Computed values

Q: What does DFT-HSE06 give for substitutional Sn on the Ga site in BaMgGa (P4/nmm) (substituted fraction x = 1/8)?
A: The density of states within about 0.4 eV of the Fermi energy is 0.528 states/eV per atom.

Q: What does SCAN+rVV10 give for the neutral H interstitial in Sc4CSb2 (I4/mmm) (35 atoms per supercell)?
A: The density of states within about 0.4 eV of the Fermi energy is 0.676 states/eV per atom.

Task: estimate the DFT-PBEsol result for a neutral H interstitial in TiWMn4 (F-43m) (24-atom cell).
Answer: density of states within about 0.4 eV of the Fermi energy 1.343 states/eV per atom

Task: estimate the DFT-HSE06 result for a neutral Ru-on-P antisite defect (next to 8 Ru and 1 Ti) in TiRu3P2 (Pmc21) (24 atoms per supercell).
Answer: density of states within about 0.4 eV of the Fermi energy 0.286 states/eV per atom